AlN(0001), with NH2 on three in four of the top Al atoms and NH3 on the rest, surface N atom (bonded to 2 H, and to Si of the adsorbate; donating an H bond to N; 2.8 Å above the adsorbate-free surface's top heavy atom) beside reacted Si2Cl6 (split into Cl5H2NSi2 (with NH2 from the slab, with no bond to the surface) and Cl (on Al)), coverage 1.00 per nm²
functional: HSE06 ΔSCF on r2SCAN+rVV10 geometries
remark: its lab check passed, but had no case like this; the slab has an unscreened polarization field; the slab's own field lowers the top's lines by roughly 0.55 eV against the substrate's; other products may be lower
N 1s XPS peak position on a binding-energy scale zeroed at the adsorbate-free surface's vacuum level and calibrated with one measured line: 402.77 eV
N 1s BE shift from the substrate signal: 2.01 eV

A-type lanthanum sesquioxide, migration of the carbon interstitial, path: the lowest for long-range travel within one plane, charge -2
functional: r2SCAN meta-GGA
remark: not checked against measurements
activation energy for migration: 1.95 eV

hydroxylated monoclinic ZrO2(-111) with 4.5 bridging OH nm⁻², MoCl5 adsorbed on a full inhibitor layer of (dimethylamino)trimethylsilane (bound by SiMe3(NMe2) + H* → SiC3H9* + C2H7N; 3.0 per nm²), less one molecule per cell,, 1.33 nm² surface unit cell
functional: transition-state theory on HSE06-D3(BJ)//r2SCAN+rVV10
remark: not checked against measurements; with estimated vibrations
Arrhenius parameter Ea of molecular desorption at 400 °C: 2.21 eV
250 °C rate constant for desorption as the intact molecule, as log10(k/s⁻¹): -3.5
400 °C rate constant for desorption as the intact molecule, as log10(k/s⁻¹): 1.2
550 °C rate constant for desorption as the intact molecule, as log10(k/s⁻¹): 4.2

the reaction Al(CH3CH(CH2)CH3)2* → Al(CH3CH(CH2)CH3)* + CH3CH(CH2)CH3* on Al-terminated Al3Ti(110)
functional: RPBE//rev-vdW-DF2
remark: this method puts whole depositions too far uphill
ΔrE for separately adsorbed species: -0.10 eV